First-principles data

We ran HISS on an O vacancy with added N near the interface of amorphous Al2O3 on amorphous InGaZnO4 (2.5 Å into the amorphous InGaZnO4 from interface 2) (remark: one site in one model; shallow levels aren't counted; includes a wider rearrangement of the stack) and found that its stable charge with the Fermi level at the VBM of amorphous InGaZnO4 is 3 e and its stable charge with the Fermi level at the CBM of amorphous InGaZnO4 is -1 e.
When C on O's site with added H near the interface of amorphous SiO2 on amorphous InGaZnO4 (model 2) (1.7 Å into the amorphous SiO2 from interface 1) is calculated with HSE06 hybrid DFT (remark: one site in one model; shallow levels aren't counted; the passivant doesn't stay bonded at the defect; includes a wider rearrangement of the stack), the stable charge with the Fermi level at the VBM of amorphous InGaZnO4 is 4 e and the stable charge with the Fermi level at the CBM of amorphous InGaZnO4 is 1 e.